DFT results

* ordered W₀.₅Mo₀.₅Pt (No. 123), keeping the WMoRh₂ lattice: PBEsol density of states within about 0.2 eV of the Fermi level 0.971 states/eV per atom
* NBrCl (P-1), +2.4% biaxial strain in the (100) plane, other dimensions held: GLLB-SC calculated smallest direct gap 3.463 eV
* SnGe₂O₆ (No. 46), keeping the SnSi₂O₆ lattice: r2SCAN lowest optical phonon at the zone centre (negative if imaginary) -111.1 cm⁻¹
* Ti-Ta-Cu compound TiTaCu (No. 129), P = 3 GPa: HSE06 density of states within about 0.2 eV of the Fermi level 0.715 states/eV per atom
* zirconium silver oxide ZrAg₅O₃ (No. 157): HSE06 volume 15.8 Å³ per atom
* Nb-Ni-Sn compound NbNiSn (No. 216), P = 1.5 GPa: HSE06 volume 17.4 Å³ per atom
* Mg-Au-Zn compound Mg₂Au₃Zn₃ (No. 38): PET-MAD-S 1.6 (machine-learned potential) formation energy -0.31 eV per atom
* magnesium copper phosphide MgCuP (No. 186): MS1 hole mass (harmonic mean over directions) 0.258 m_e
* cesium lanthanum bismuth selenide Cs₂LaBiSe₄ (No. 10): PBEsol (remark: without LO-TO splitting) highest zone-center phonon frequency 160 cm⁻¹
* lithium palladium oxide Li₂PdO₃ (No. 12): r2SCAN mean distance from the Li site to its 6 nearest neighbours 2.117 Å
* SnCdNaTlS₄ (No. 82): PET-OMAD-S (machine-learned potential) lowest optical phonon at the zone centre (negative if imaginary) 35.44 cm⁻¹
* titanium vanadium nitride Ti₂V₂N₃ (No. 12): HISS density of states within about 0.2 eV of the Fermi level 0.439 states/eV per atom